| crystal | symmetry | system | theory | remark | result |
|---|---|---|---|---|---|
| scandium oxysulfide | No. 164 | - | PBEsol | - | average electron effective mass 0.78 m₀ |
| ordered TiMoGe₀.₅Si₀.₅ | No. 99 | - | MACE-MPA-0 (machine-learned potential) | - | formation energy per atom -0.5 eV/atom |
| Ti2MoAl | P4/mmm | - | r²SCAN | - | electrical resistivity at 300 K 27 μΩ-cm |
| sodium hexafluorotantalate | No. 225 | - | B3PW91 | without LO-TO splitting | highest optical phonon frequency at Γ 704 1/cm |
| Cs₅F₄Cl | No. 12 | - | HSE06 | - | volume per atom 31 Å^3/atom |
| ordered Zn₀.₂₅Hg₀.₇₅Te | No. 160 | using the ZnCd₃Te₄ cell parameters | HSE12s | - | computed band-gap energy 0.4 eV |
| TaRuPtNi | No. 47 | - | MACE-MPA-0 (machine-learned potential) | without LO-TO splitting | highest optical phonon frequency at Γ 218 1/cm |
| ordered Zn₀.₂₅Mg₀.₇₅Se₀.₂₅Te₀.₇₅ | No. 25 | - | r²SCAN | - | volume per atom 31 Å^3/atom |
| MnPd₅ | No. 65 | - | MVS | - | density of states within about 0.2 eV of the Fermi energy 0.865 states/eV per atom; spin polarisation near the Fermi level -25.14 %; maximum local spin moment 4.170 μ_B |
| Pd₂Sn₃ | No. 164 | using the Pd₂Ga₃ cell parameters | WC | - | density of states within about 0.2 eV of the Fermi energy 0.376 states/eV per atom |
| In₂B₄P₃Sb₃ | No. 156 | - | PET-OMAD-S (machine-learned potential) | - | second-order elastic constant C44 43.17 GPa; νH 0.262; empirically predicted hardness HV 7.404 GPa; polycrystalline P-wave velocity 5.344 km s⁻¹; transverse sound velocity vt of the polycrystalline aggregate 3.034 km s⁻¹; θD^el 376.4 K |
| Sr₄Au₄Bi₃Sb | No. 215 | - | r²SCAN | - | formation energy per atom -0.8 eV/atom |
| LaZnPO | No. 166 | -3% strain applied along the [112̄0] axis | HSE06 | - | c-axis lattice parameter 31.73 Å; calculated density 5.716 g/cc; average nearest-neighbor distance 2.396 Å; shortest Zn–X distance (X in the first shell) 2.404 Å; longest Zn bond length in the first coordination shell 2.547 Å; ⟨ε⊥⟩ 0.807 % |
| AgPdCuSn | No. 119 | - | r2SCAN+SOC | - | volume per atom 16 Å^3/atom |
| TaIr2Cu | I4/mmm | +1.6% biaxial strain in the (001) plane, other dimensions held | PBEsol | without LO-TO splitting | highest optical phonon frequency at Γ 192 1/cm |
| BaSr₅SSe₃Te₂ | No. 8 | - | PBEsol | - | formation energy per atom -2.0 eV/atom |
| WCu₂In | No. 123 | - | PBEsol | - | bulk modulus B0 161 GPa |
| Nb₃CN₂ | No. 38 | - | r²SCAN | - | lattice constant a 2.925 Å; lattice parameter b 9.212 Å; c-axis lattice parameter 5.220 Å; calculated density 7.525 g/cc; average nearest-neighbor distance 2.094 Å; average distance from N to its 5 nearest neighbors 2.157 Å |
| YNiBi | No. 194 | - | PET-OMat-S (machine-learned potential) | - | lowest zone-center optical phonon frequency (negative if imaginary) -87.64 1/cm |
| 1T-titanium disulfide | - | +3.38% shear, axes [112̄0] and [11̄00] | LDA | - | density of states within about 0.2 eV of the Fermi energy 0.232 states/eV per atom; average vF 3.838 10⁵ m/s; strain energy per atom 3.975 meV/atom; shear component of the stress tensor 2.160 GPa |
| Ba2CuO2F2 | I4/mmm | - | optB88-vdW | - | computed band-gap energy 0.0 eV |
| MgCdSi2P4 | I-4 | +1.2% biaxial strain in the (001) plane | HSE06 | - | volume per atom 21 Å^3/atom |
| ZrNiSi | No. 186 | - | PET-OMat-S (machine-learned potential) | - | formation energy per atom -0.9 eV/atom |
| CaZn2In | P4/mmm | - | r²SCAN | - | formation energy per atom -0.2 eV/atom |
| Sc₂ZnGeN₄ | No. 82 | biaxially strained by +2.4% in the (110) plane, cell otherwise fixed | PBEsol | - | static εr 13 |
| LaLuScMg₃ | No. 139 | - | r²SCAN | - | lowest zone-center optical phonon frequency (negative if imaginary) 54.53 1/cm |
| FeGa | No. 63 | - | HSE06 | not the ground state | density of states within about 0.2 eV of the Fermi energy 0.243 states/eV per atom; spin polarisation near the Fermi level -18.24 %; maximum local spin moment 2.952 μ_B |
| V₆In₂N | No. 225 | - | PBEsol | - | formation energy per atom -0.3 eV/atom |
| Ba2MoZnN | P4/mmm | - | BEEF-vdW | - | volume per atom 28 Å^3/atom |
| InAl₂PAs₂ | No. 71 | - | HSE06 | - | formation energy per atom -0.2 eV/atom |
| GaPOTeSe₂ | No. 1 | - | r²SCAN | - | calculated density 4.263 g/cc; average nearest-neighbor distance 1.987 Å; lattice constant a 5.469 Å; lattice parameter b 5.894 Å; c-axis lattice parameter 6.217 Å; avg. 1NN shell distance (Ga site) 1.927 Å |
| La₂RuGaSb | No. 123 | - | PBEsol | without LO-TO splitting | highest optical phonon frequency at Γ 339 1/cm |